DFT results

At the r2SCAN-D4//ωB97X-D3(BJ) level, the gas-phase protolysis Ru(CH3)Cp(CO)2 + HI → RuCpI(CO)2 + CH4 (remark: the same calculation in ωB97M-V missed its lab check on activation energies) shows an enthalpic barrier at 298 K from infinitely separated reactants along the singlet reaction path of 59.4 kJ/mol. At the PW6B95-D3(BJ)//ωB97X-D3(BJ) level, the gas-phase ligand exchange via proton transfer TaCl5 + (CH3)3CNH2 → Ta((CH3)3CNH)Cl4 + HCl (remark: the same calculation in ωB97M-V missed its lab check on activation energies) shows an enthalpic barrier at 298 K from infinitely separated reactants along the singlet reaction path of 29.2 kJ/mol.